First-principles data

| compound | case | theory | remark | ΔE‡ relative to the adsorbed reactants [eV] | saddle-point energy relative to the reactant asymptote [eV] | E(TS) − E(adsorbed products) [eV] |
|---|---|---|---|---|---|---|
| α-cristobalite SiO₂(101) slab with 4.9 single Si–OH groups per square nanometer of surface | reaction O-As(NMe2)2* + H2O → O-As(NMe2)(OH)* + HNMe2 (co-reactant's ligand exchange; following O-H* + As(NMe2)3 → O-As(NMe2)2* + HNMe2; the grafted As is bonded to one O of the surface), 1.63 nm² cell | RPBE//r2SCAN+rVV10 | r2SCAN+rVV10 missed its lab check on barriers | 1.30 | 0.95 | 0.01 |